NiCl2 (10-14), reaction Ni(SCH3)* + Cl* + CH3SH(g) → Ni(SCH3)2* + HCl(g) at a top Ni atom (originally bonded to 5 Cl), 1.44 nm² slab cell by HSE06-D3(BJ)//r2SCAN+rVV10 (remark: not checked against measurements) => reaction energy of the ligand's uptake 0.09 eV
4H polytype of SrGeO3, fully relaxed by r2SCAN+rVV10 (remark: not checked against measurements; the 4H hexagonal cell's phonons weren't tested) => energy relative to the perovskite phase 105.2 meV per formula unit
Ge(100)-(2×1):H with one H per dimer atom, (dimethylamino)trimethylsilane adsorbed, A = 1.28 nm², P = 10 Pa by transition-state theory on HSE06-D3(BJ)//r2SCAN+rVV10 (remark: not checked against measurements) => log10 of the equilibrium fractional coverage by the intact molecule, ignoring reactions (250 °C) -7.8
ordered Hf0.5Zr0.5O2 in Pc, substitutional Ge on the Hf site (Ge_{Hf}), polar orthorhombic phase, Hf and Zr in alternate (001) planes, charge -1, spin 1/2, about C1 symmetry, nucleus: Zr with 7 O at 2.06 to 2.29 Å, 3.45 Å from the atom with the most spin by HSE06 (remark: this charge is never the stable one; the isotropic part lacks core polarization) => axial ⁹¹Zr hyperfine coupling b (A∥ = a + 2b) -0.70 MHz
an extra Sn atom in hydrogenated amorphous silicon nitride (SiN:H) with 20% H, charge +2, Fermi level at mid-gap, mean over cells' lowest sites by HSE06 on r2SCAN geometries (remark: not checked against measurements; the glass is a bond-switching model; the guest binds to a flaw of the glass in some cells) => solution energy (against a free Sn atom) -0.43 eV
Ag by r2SCAN+SOC (remark: not checked against measurements) => squared Drude plasma energy 86.6 eV²
amorphous In-Ga-Zn oxide (In:Ga:Zn = 2:1:3), In atom (bonded to 6 O; 3.92 Å from the defect) at interstitial H (charge -1; as H on metal; nearest metals Zn at 1.6 Å, Zn at 1.9 Å, Zn at 2.1 Å, Zn at 2.3 Å and Zn at 3.0 Å) by r2SCAN (remark: such values missed their lab check, which had only other elements; a learned potential made the glass; usually not the lowest form at this charge) => quadrupole coupling C_Q of ¹¹⁵In -128 MHz, field-gradient asymmetry η 0.22
La in place of Hf paired with a vacancy of O at the 180° domain wall on (010) in polar orthorhombic (Pca21) HfO2, with the tetragonal pattern reversed and the polar layers in register, which is locally Pbca, charge +1, defect at (0, 0, 0) and (-0.25, -0.25, -0.25) of the non-polar parent's cell, 3-fold O site, one defect per 53 Å² of wall by r2SCAN on r2SCAN+rVV10 geometries (remark: not checked against measurements; the defect changes its form as the wall passes; uncorrected for its images' field, which can attract the wall) => size of its energy difference between the two domains 1.243 eV
ligand loss from Al(CH3CH(CH2)CH3)2Cl* to give Al(CH3CH(CH2)CH3)Cl* and CH3CH(CH2)CH3* on aluminum/nickel-terminated NiAl(110) by rev-vdW-DF2 => Al-C distance in the transition state (breaking bond) 2.83 Å, magnitude of the transition state's imaginary frequency (rigid slab) 44 cm-1, net Bader charge on the adsorbate in the transition state -0.27 e, zero-point correction to the forward barrier 0.00 eV
AlN, Y-vacancy pair (Y_{Al}–V_{Al}), overall spin moment 2 μB when the defect charge is -1, 1 μB when it is -2, metastable arrangement when it is -1 by r2SCAN (remark: such values missed their lab check) => relaxation energy (charge -1, from the geometry of charge -2) 0.52 eV, Huang Rhys factor (charge -1, from the geometry of charge -2) 9.9, effective phonon energy (charge -1, along the -1/-2 configuration coordinate) 39 meV, relaxation energy (charge -2, from the geometry of charge -1) 0.60 eV, Huang Rhys factor (charge -2, from the geometry of charge -1) 11, effective phonon energy (charge -2, along the -1/-2 configuration coordinate) 44 meV
the reaction AlHBr* → AlH* + Br* on Al-terminated Al3Ti(110) by harmonic transition-state theory on rev-vdW-DF2 (remark: this method missed its lab check on barriers) => log10 of the forward rate constant in s⁻¹ (200 °C) 10.7, log10 of the forward rate constant in s⁻¹ (300 °C) 11.1, log10 of the forward rate constant in s⁻¹ (400 °C) 11.4, log10 of the backward rate constant in s⁻¹ (300 °C, per site at unit coverages) 12.4
asymmetric Σ17 GB (1 -5 5)∥(-7 -1 1) in bcc Mo, θ = 61.9°, with C on an interstitial site, site at rank 1 of 64 in descending stability according to a machine-learned interatomic potential, solute atoms per area 0.71 nm⁻² by PBEsol + Landauer transport (remark: the same calculation in r2SCAN missed its lab check on pure metals' clean boundaries) => specific resistance added to the clean boundary's 0.064 fΩ m², specific resistance 0.963 fΩ m², mean electron reflection probability (incident from the (1 -5 5) grain) 53.3 %, mean electron reflection probability (incident from the (-7 -1 1) grain) 55.7 %, Landauer conductance per area 0.5658 ×10¹⁵ S/m²